First-principles data

rhombohedral BTO (space group No. 160), substitutional ruthenium on the barium site by r2SCAN with HSE06 band edges -> zero phonon line (hole capture at charge +1) 2.02 eV, relaxation energy (hole capture at charge +1) 0.95 eV, mean phonon energy (hole capture at charge +1) 54 meV, lower bound on the Huang Rhys factor (hole capture at charge +1) 17.8, classical barrier to nonradiative capture (hole capture at charge +1) 0.30 eV, emission width at 300 K (hole capture at charge +1) 0.60 eV
ceria (cerium dioxide) (space group No. 225), substitutional nickel on the cerium site by DD-RSH-CAM (remark: this method missed its lab check on levels) -> zero phonon line (electron capture at charge +1) 3.11 eV, relaxation energy (electron capture at charge +1) 1.45 eV, mean phonon energy (electron capture at charge +1) 91 meV, lower bound on the Huang Rhys factor (electron capture at charge +1) 16.0, classical barrier to nonradiative capture (electron capture at charge +1) 0.47 eV, emission peak if radiative (electron capture at charge +1) 1.66 eV
luzonite Ga0.75Al0.25As, substitutional antimony on the gallium site, atomically ordered alloy by DD-RSH-CAM -> zero phonon line (electron capture at charge +2) 1.01 eV, relaxation energy (electron capture at charge +2) 0.20 eV, mean phonon energy (electron capture at charge +2) 27 meV, lower bound on the Huang Rhys factor (electron capture at charge +2) 7.2, classical barrier to nonradiative capture (electron capture at charge +2) 0.84 eV, emission peak if radiative (electron capture at charge +2) 0.81 eV
ordered Ga0.875Al0.125As (space group No. 216), substitutional copper on the gallium site, alloy with ordered site occupancy, 4a crystallographic site with 4 adjacent arsenic atoms, 2.46 Å away on average by DD-RSH-CAM (remark: may be too deep; this method missed its lab check on levels) -> zero phonon line (hole capture at charge -2) 0.96 eV, relaxation energy (hole capture at charge -2) 0.17 eV, mean phonon energy (hole capture at charge -2) 23 meV, lower bound on the Huang Rhys factor (hole capture at charge -2) 7.6, classical barrier to nonradiative capture (hole capture at charge -2) 0.90 eV, emission peak if radiative (hole capture at charge -2) 0.79 eV
normal spinel magnesium aluminate, nickel at an interstitial site by hybrid DFT (HSE06) (remark: a lower state may be missing; this method missed its lab check on levels) -> zero phonon line (hole capture at charge +1) 3.95 eV, relaxation energy (hole capture at charge +1) 1.81 eV, mean phonon energy (hole capture at charge +1) 66 meV, lower bound on the Huang Rhys factor (hole capture at charge +1) 27.6, classical barrier to nonradiative capture (hole capture at charge +1) 0.63 eV, emission peak if radiative (hole capture at charge +1) 2.14 eV
rutile SnO2 (space group P42/mnm), K on Sn's site by DD-RSH-CAM -> zero phonon line (electron capture at charge +1) 2.19 eV, relaxation energy (electron capture at charge +1) 1.29 eV, mean phonon energy (electron capture at charge +1) 49 meV, lower bound on the Huang Rhys factor (electron capture at charge +1) 26.5, classical barrier to nonradiative capture (electron capture at charge +1) 0.16 eV, emission peak if radiative (electron capture at charge +1) 0.90 eV
cubic boron arsenide, substitutional niobium on the boron site by DD-RSH-CAM -> zero phonon line (electron capture at charge +1) 1.12 eV
ordered Mg0.75Cd0.25Te (space group No. 215), cobalt at an interstitial site, atomically ordered alloy by r2SCAN+rVV10 with HSE06 band edges (remark: a lower state may be missing) -> zero phonon line (electron capture at charge +2) 2.09 eV, relaxation energy (electron capture at charge +2) 0.30 eV, mean phonon energy (electron capture at charge +2) 21 meV, lower bound on the Huang Rhys factor (electron capture at charge +2) 14.2, classical barrier to nonradiative capture (electron capture at charge +2) 2.70 eV, emission width at 300 K (electron capture at charge +2) 0.30 eV
ordered AlSb0.5As0.5 (space group No. 115), substitutional molybdenum on the aluminum site, atomically ordered alloy by hybrid DFT (HSE06) -> zero phonon line (electron capture at charge +1) 0.83 eV, relaxation energy (electron capture at charge +1) 0.23 eV, mean phonon energy (electron capture at charge +1) 24 meV, lower bound on the Huang Rhys factor (electron capture at charge +1) 9.5, classical barrier to nonradiative capture (electron capture at charge +1) 0.38 eV, emission peak if radiative (electron capture at charge +1) 0.60 eV
zirconium silicate (space group No. 141), substitutional sodium on the zirconium site by r2SCAN with HSE06 band edges + a polaron self-interaction correction (remark: an unsure finite-size correction; a charge may not be stable) -> zero phonon line (electron capture at charge -2) 4.54 eV, relaxation energy (electron capture at charge -2) 1.22 eV, mean phonon energy (electron capture at charge -2) 81 meV, lower bound on the Huang Rhys factor (electron capture at charge -2) 15.1, classical barrier to nonradiative capture (electron capture at charge -2) 2.25 eV, emission width at 300 K (electron capture at charge -2) 0.78 eV
ordered Sc0.125Al0.875N (space group No. 8), substitutional iridium on the scandium site, atomically ordered alloy by r2SCAN with HSE06 band edges -> zero phonon line (hole capture at charge 0) 2.72 eV, relaxation energy (hole capture at charge 0) 0.56 eV, mean phonon energy (hole capture at charge 0) 83 meV, lower bound on the Huang Rhys factor (hole capture at charge 0) 6.8, classical barrier to nonradiative capture (hole capture at charge 0) 2.10 eV, emission width at 300 K (hole capture at charge 0) 0.53 eV
ordered Mg0.5Zn0.5O (space group No. 26), substitutional cobalt on the magnesium site, atomically ordered alloy by r2SCAN with HSE06 band edges (remark: this method missed its lab check on levels) -> zero phonon line (hole capture at charge 0) 1.96 eV, relaxation energy (hole capture at charge 0) 0.74 eV, mean phonon energy (hole capture at charge 0) 63 meV, lower bound on the Huang Rhys factor (hole capture at charge 0) 11.8, classical barrier to nonradiative capture (hole capture at charge 0) 0.51 eV, emission width at 300 K (hole capture at charge 0) 0.55 eV